Compound, Theory, Remark, Result
the reaction CH2CCH* + O* → CHCCH* + OH* on Ru(10-11), harmonic transition-state theory on RPBE//rev-vdW-DF2, -, "base-10 logarithm of the per-site forward rate constant in s⁻¹ at 200 °C and unit coverages -1.2; base-10 logarithm of the per-site forward rate constant in s⁻¹ at 300 °C and unit coverages 1.3; base-10 logarithm of the per-site forward rate constant in s⁻¹ at 400 °C and unit coverages 3.1; log10 kb (s⁻¹ per site, unit coverages) at 300 °C 2.7"
dissociation of adsorbed CH₂CHCH(CH₂)O into adsorbed CH₂CH(O)CHCH and H on Mo(110), harmonic transition-state theory on RPBE//rev-vdW-DF2, -, "log10 of the forward rate coefficient in s⁻¹ at 200 °C 9.7; log10 of the forward rate coefficient in s⁻¹ at 300 °C 10.3; log10 of the forward rate coefficient in s⁻¹ at 400 °C 10.8; log10 kb (s⁻¹ per site, unit coverages) at 300 °C 4.0"
dissociation of adsorbed CH₃NC(CH₃)NC into adsorbed CH₂NC(CH₃)NC and H on Rh(111), harmonic transition-state theory on r2SCAN+rVV10//rev-vdW-DF2, the same calculation in rev-vdW-DF2 missed its lab check on barriers; the slab's lower magnetic state isn't used, "log10 of the forward rate coefficient in s⁻¹ at 200 °C 8.5; log10 of the forward rate coefficient in s⁻¹ at 300 °C 9.2; log10 of the forward rate coefficient in s⁻¹ at 400 °C 9.6; log10 kb (s⁻¹ per site, unit coverages) at 300 °C 6.2"
dissociation of adsorbed SiCl(CH₃)₂ into adsorbed Si(CH₃)₂ and Cl on Ir(111), harmonic transition-state theory on r2SCAN+rVV10//rev-vdW-DF2, the same calculation in rev-vdW-DF2 missed its lab check on barriers, "log10 of the forward rate coefficient in s⁻¹ at 200 °C 8.3; log10 of the forward rate coefficient in s⁻¹ at 300 °C 9.0; log10 of the forward rate coefficient in s⁻¹ at 400 °C 9.6; log10 kb (s⁻¹ per site, unit coverages) at 300 °C 6.4"
cyclo[C(O)CCHCHCHCHCHCH]* + O* → cyclo[C(O)CCCHCHCHCHCH]* + OH* on Cu(111), harmonic transition-state theory on rev-vdW-DF2, this method missed its lab check on barriers, "base-10 logarithm of the per-site forward rate constant in s⁻¹ at 200 °C and unit coverages 2.4; base-10 logarithm of the per-site forward rate constant in s⁻¹ at 300 °C and unit coverages 4.4; base-10 logarithm of the per-site forward rate constant in s⁻¹ at 400 °C and unit coverages 5.9; log10 kb (s⁻¹ per site, unit coverages) at 300 °C 3.7"
the reaction NH2* + O* → NH* + OH* on Al/Ni-terminated NiAl(110), harmonic transition-state theory on rev-vdW-DF2, this method missed its lab check on barriers; a lower minimum lies just before the saddle, base-10 logarithm of the per-site forward rate constant in s⁻¹ at 200 °C and unit coverages 3.4; base-10 logarithm of the per-site forward rate constant in s⁻¹ at 300 °C and unit coverages 5.0; base-10 logarithm of the per-site forward rate constant in s⁻¹ at 400 °C and unit coverages 6.2
dissociation of adsorbed Al(CH₃)₃Cl into adsorbed Al(CH₃)₃ and Cl on the Al/Co-terminated CoAl(110) surface, harmonic transition-state theory on r2SCAN+rVV10//rev-vdW-DF2, "the same calculation in rev-vdW-DF2 missed its lab check on barriers; the barrier may be too low, as DFT didn't follow the whole path; the slab's lower magnetic state isn't used", "log10 of the forward rate coefficient in s⁻¹ at 200 °C 11.8; log10 of the forward rate coefficient in s⁻¹ at 300 °C 12.0; log10 of the forward rate coefficient in s⁻¹ at 400 °C 12.2; log10 kb (s⁻¹ per site, unit coverages) at 300 °C 5.4"
the reaction H2* + F* → HF* + H* on Al-terminated γ-TiAl(110), harmonic transition-state theory on r2SCAN+rVV10//rev-vdW-DF2, "the same calculation in rev-vdW-DF2 missed its lab check on barriers; only an estimate, as no saddle converged; the slab's lower magnetic state isn't used", "base-10 logarithm of the per-site forward rate constant in s⁻¹ at 200 °C and unit coverages -1.5; base-10 logarithm of the per-site forward rate constant in s⁻¹ at 300 °C and unit coverages 0.7; base-10 logarithm of the per-site forward rate constant in s⁻¹ at 400 °C and unit coverages 2.3; log10 kb (s⁻¹ per site, unit coverages) at 300 °C 8.2"
"H transfer to the surface, AlH₂(N(CH₃)₂)* → AlH(N(CH₃)₂)* + H*, on Al-terminated Al₃Ta(110)", harmonic transition-state theory on RPBE//rev-vdW-DF2, -, log10 of the forward rate coefficient in s⁻¹ at 200 °C 7.4; log10 of the forward rate coefficient in s⁻¹ at 300 °C 8.6; log10 of the forward rate coefficient in s⁻¹ at 400 °C 9.4; base-10 logarithm of the reactive sticking coefficient at 300 °C 0.0